Calculated properties

## orthorhombic Be1 Hg1 S2 (Pna2_1, No. 33), vacant beryllium site (Va(Be))
HSE results
(+2/0) CTL above the VBM: 0.77 eV
(+2/0) CTL below the CBM: 1.80 eV
(0/−2) CTL above the VBM: 1.11 eV
(0/−2) CTL below the CBM: 1.46 eV

## zinc-blende GaSb (F-43m, No. 216), gallium-on-antimony antisite defect complexed with a zinc-for-gallium substitution (Ga(Sb)–Zn(Ga))
HSE results
remark: Ga_Sb(0) may not be converged
E_bind for Fermi level at the valence band maximum (> 0 is attractive): 0.36 eV
E_bind for neutral pair from neutral constituents (> 0 is attractive): 0.36 eV

## orthorhombic Ca2 O4 Ti1 (Pnma, No. 62), oxygen self-interstitial (O(i))
HSE results
(+1/0) CTL above the VBM: 0.85 eV
donor ionization energy (+1/0): 4.98 eV
acceptor ionization energy (0/−1): 2.70 eV
(0/−1) CTL below the CBM: 3.13 eV
(−1/−2) CTL above the VBM: 3.02 eV
(−1/−2) CTL below the CBM: 2.81 eV

## HfTiO4 (I41/a), O vacancy, in the growth that favours it most
r²SCAN with HSE06 band edges results
remark: further charges may be stable
E_f(q = +2, E_F = E_VBM): -5.68 eV
E_f(q = +1, E_F = E_VBM): -2.21 eV
E_f(q = 0, E_F = E_VBM): 1.65 eV

## orthorhombic Mn1 N3 U2 (Immm, No. 71), (101) surface, U termination above N
r²SCAN results
average surface stress (f_xx + f_yy)/2 (positive in tension): 1.1 N/m

## hexagonal Al1 La3 Ni1 S7 (P6_3, No. 173), neutral vacant nickel site (Va(Ni)), in the nickel-rich limit
r²SCAN results
E_f (unrelaxed): 2.99 eV
total moment difference (final − initial): 0.0 μ_B

## tetragonal Al1 Cu2 In1 S4 (I-4, No. 82), (101) surface, S termination above In, S and Al, from the bulk band edges
r²SCAN results
electron affinity χ: 4.28 eV

## PbSe3 (P21/m), (100) surface, ending in Se over Se and Pb
r²SCAN+rVV10 results
surface relaxation Δz of the outer Se atoms (relative to the slab center, outward positive): 0.02 angstrom

## trigonal S1 Se1 W1 (P-3m1, No. 164), fluorine-for-sulfur substitution (F(S)), defect formation energy minimized over growth conditions
r²SCAN+rVV10 with HSE06 band edges results
defect formation enthalpy with the Fermi energy at midgap: 1.96 eV

## monoclinic Au1 Ca2 Si2 (C2/m, No. 12), (001) surface, CaSi termination above CaSi and, on the other side, Au termination above Ca
r²SCAN results
average surface energy: 0.91 J/m²
directionally averaged mean tensile surface stress f: 0.3 N/m

## Hf2TiIr2In3 (Amm2), (011) surface, ending in In over Ir and Hf
r²SCAN results
work function Φ: 4.56 eV

## Na2PtSe2 (Cmc21), Se vacancy, site 4a at 0 0.05 0.26
r²SCAN with HSE06 band edges results
remark: further charges may be stable
acceptor ionization energy (0/−1): 1.62 eV
(0/−1) CTL below the CBM: 0.20 eV
(−1/−2) CTL above the VBM: 1.64 eV
(−1/−2) CTL below the CBM: 0.19 eV